Simulation summary

crystal	symmetry	experimental value	functional	remark	result
Pr2ZnBi4	P-4m2	-	DFT-r2SCAN	4f moments left out	total magnetic moment per atom 0.00 μ_B/atom
cubic CdSc₂Se₄	Fd-3m, #227	-	HSE06 with spin-orbit coupling where it matters, averaged at 300 K, over all directions	-	direction-averaged hole mass from HSE06 0.64 m_e
Nb₂GeC MAX phase	-	density = 7.7 g/cm³ (theoretical density from lattice parameters)	DFT-r2SCAN	-	density 7.82 g/cm³; energy above the lowest-energy combination of other phases -5 meV per atom; cohesive energy per atom 6.69 eV per atom; N(E_F) 0.33 per eV per atom
tetragonal Li₄WO₅	I4, #79	-	DFT-r2SCAN	-	mean atomic volume 8.8 Å3/atom